First-principles data

B_O in magnesium oxide was studied in G0W0@r²SCAN + r²SCAN relaxation energies (remark: an unsure finite-size correction; the host's gap may be too narrow; not converged with the cell's size; not checked against measurements), where its (4+/3+) CTL above the VBM equals 2.47 eV.

A Ti atom (bonded to 4 Cl, and to 2 O of the surface) of intact adsorbed TiCl4 on OH-terminated m-ZrO2(-111) (4.5 bridging OH nm⁻²) (θ = 0.75 nm⁻²) was studied in r²SCAN on r²SCAN+rVV10 geometries (remark: a bond of the surface opens; less sure, as electrons probably drifted into a level that the hole pulls down), where its Bader charge of Ti with the core hole (hole charge included) equals 1.89 e and its core-hole-induced increase in the adsorbate's Bader electron count (overestimates CT) equals 0.54.

Be diffusion along the coincidence interface of Rh(111) with Al-terminated α-Al2O3(0001) (matched at 3:1 surface cells, rotated by 30°, Al2O3 strained by -2.2% and -2.2%) was studied in GGA-PBEsol (remark: the same calculation in r2SCAN missed its lab check; an idealized interface; the cell's two interfaces act on each other across the thin layer), where its Em(Be_i) along [-101], interstitial or interstitialcy equals 1.53 eV and its Em(Be_i) along [1-21], interstitial or interstitialcy equals 1.53 eV.

the reaction Co(acac)2(g) + 2 SiH2I2(g) → CoSi2(s) + 3/2 CH3CCC(CH3)O(g) + 5/2 CO(g) + 5/2 H2(g) + 4 HI(g) (acac: acetylacetonate) was studied in ωB97M-V with measured sublimation enthalpies and rev-vdW-DF2's formation energy of the solid (remark: this method missed its lab check), where its ΔrH(298 K) equals 6.46 eV.

Within HISS, B on C's site next to interstitial H in 4H-SiC (space group P63mc) (on the quasi-cubic site of C, net spin 1 μB at charge -1 and 0 μB at charge -2) (remark: one charge is never the lowest (negative U); the pair isn't bound at some charges; one vibration describes it poorly; such values missed their lab check) is found to have a HR factor, q = -1, starting at the q = -2 geometry of 12, an effective phonon energy ħΩ in charge state -1, along the -1/-2 configuration coordinate of 90 meV, an effective phonon energy ħΩ in charge state -2, along the -1/-2 configuration coordinate of 108 meV and a spectral width of the emission at T = 0 K (h⁺ capture, initial q = -2) of 0.50 eV.

Within harmonic transition-state theory on r²SCAN+rVV10//rev-vdW-DF2, the reaction Ru(cymene)(chd)* → Ru(chd)* + cymene* on Ru(10-15) (chd: 1,3-cyclohexadiene, cymene: p-cymene) (remark: the same calculation in rev-vdW-DF2 missed its lab check on barriers; the barrier may be too low, as DFT didn't follow the whole path) is found to have a log10 of the reverse rate coefficient in s⁻¹ per surface site at 300 °C, for unit coverages of the reacting species of 0.9.

The reaction H2O(g) → O(surface) + H2(g) on Ge(111) with 1 ML on-top H (one per top Ge) and 14.4 O/nm² adsorbed (1.25 nm² slab cell) was studied in RPBE//r²SCAN+rVV10 (remark: r2SCAN+rVV10 missed its lab check on metals; a rebuilt layer, which a real surface needn't reach), where its integral reaction energy at this coverage, averaged from zero coverage equals 0.23 eV.

Within HSE, an As dangling bond (backed by one As, one Ga and one In) with Se in place of the As near the interface of Al2O3 on As-terminated In0.5Ga0.5As(001) (0.9 Å into the In0.5Ga0.5As from interface 1, the upper As-terminated (001) face of In0.5Ga0.5As against Al2O3) (remark: one site in one model; a metastable level; includes a wider rearrangement of the stack; this method missed its lab check) is found to have a thermodynamic charge-state transition energy (-1/-2) from the valence band top of In0.5Ga0.5As of 0.04 eV.